Calculated properties

Within transition-state theory on HSE06-D3(BJ)//r2SCAN+rVV10, the reaction Si-H* + Ru(chd)(CO)3 → Si-Ru(CO)3(chd·H)* (Ru(chd)(CO)3 = tricarbonyl(1,3-cyclohexadiene)ruthenium) on Si(100)-(2×1) with two H per dimer, one on each dimer atom (10 Pa gas pressure, 1.18 nm² cell) (remark: r2SCAN+rVV10 missed its lab check on sticking probabilities; the product can fall back, so it assumes a further step that takes 1 s; the saddle may be that of another motion; with estimated vibrations) is found to have a log10 of the net turnover frequency in s⁻¹ at 150 °C, neglecting competing reactions of -8.6, a log10 of the net turnover frequency in s⁻¹ at 250 °C, neglecting competing reactions of -9.3, a log10 of the net turnover frequency in s⁻¹ at 350 °C, neglecting competing reactions of -10.0 and a log10 of the net turnover frequency in s⁻¹ at 450 °C, neglecting competing reactions of -10.4. Within optB88-vdW//rev-vdW-DF2, flake-C10 adsorbed on Rh(211) (flake-C10: two fused rings of six bare carbon atoms) (remark: the same calculation in rev-vdW-DF2 missed its lab check) is found to have an E_f (vs. CH4(g), H2(g)) of 16.33 eV.